First-principles data

* Ca3Au8Sn3 [P-1], neutral O interstitial, 28-atom cell, from the pure elements: optPBE-vdW (remark: doubtful: it includes the strain energy of another functional's geometry) formation energy -2.53 eV
* Ga4In3O12Sc [C2/m]: r2SCAN energy of mixing from InGaO3 and ScGaO3 in the P63/mmc structure 7.729 meV/atom
* ordered MgS0.5Se0.5(010) [Pmmn], 5.3 Å thick film: HSE06 ionization potential 5.87 eV
* C2F6MgO6S2 [R-3]: rVV10 volume 13.1 Å³ per atom